DFT results

compound & space group & method & formation energy [eV per atom] \\
\hline
BiSbAlS₄I & Cm, no. 8 & HSE06+D3(BJ) & -0.78 \\
TiTa₃Nb₂N₆ & R32, no. 155 & hybrid DFT (HSE06) & -1.32 \\